Calculated properties

ordered In₀.₇₅Ga₀.₂₅As₀.₆₂₅Sb₀.₃₇₅ (Cm, no. 8)
functional: HISS
computed maximum bandgap in the neighbourhood of the Fermi energy: 0.632 eV
computed HOMO-LUMO energy gap ΔEHL: 0.632 eV

FrHO (Cmc2₁, no. 36), point defect Va_O (q = 0), periodic cell with 36 atoms
functional: HISS
computed maximum bandgap in the neighbourhood of the Fermi energy: 4.463 eV
computed HOMO-LUMO energy gap ΔEHL: 4.463 eV

Pb₃SnSe₃Te (Amm2, no. 38), point defect Va_Pb (q = 0) (next to 5 Se and 1 Te), periodic cell with 32 atoms
functional: MS0
computed maximum bandgap in the neighbourhood of the Fermi energy: 0.293 eV
computed HOMO-LUMO energy gap ΔEHL: 0.000 eV

TaPtAl (F4̄3m, no. 216), point defect Va_Al (q = 0), periodic cell with 24 atoms
functional: M08-HX
remark: doubtful: the moment doesn't fit the electron count, so bands are partly filled on this k-mesh
computed maximum bandgap in the neighbourhood of the Fermi energy: 0.481 eV
computed HOMO-LUMO energy gap ΔEHL: 0.000 eV
total spin moment per cell: 1.25 Bohr magnetons
maximum site-projected spin moment: 0.226 Bohr magnetons